| Crystal | System | Functional | R(B-Ge) in the transition-state geometry, new bond [Å] | R(C-Ge) in the transition-state geometry, new bond [Å] | Transition-state interatomic distance of the B–C bond broken in the reaction [Å] | Lower bound on the imaginary frequency of the transition state [cm^-1] |
|---|---|---|---|---|---|---|
| clean Ge(111)-(2×2) with adatoms | reaction B(CH3)3(g) → B(CH3)2* + CH3* (dissociative adsorption; B(CH3)2 goes to the Ge rest atom and CH3 to the Ge adatom) at an adatom and the nearest rest atom (bare Ge and bare Ge), 1.66 nm² cell | r²SCAN+rVV10 | 2.18 | 2.22 | 1.96 | 544 |